First-principles data

Compound; Case; Theory; Remark; Minimum bond distance r_min(Hf–O) [angstrom]; Longest Hf-O bond distance [angstrom]; Minimum bond distance r_min(Hf–F) [angstrom]; Longest Hf-F bond distance [angstrom]
fluorinated m-HfO2(-111) slab with 18.3 F atoms per nm² of surface; "surface Hf atom (bonded to 3 O and 5 F; 2.1 Å below the adsorbate-free surface's top heavy atom) beside intact adsorbed HfCl4, areal coverage of 0.76 per square nanometer"; r2SCAN+rVV10; "the surface is metastable, as it has a lower form; partly dissociated, with a bond stretched by over 18%; a bond of the surface opens"; 1.96; 2.25; 2.07; 2.38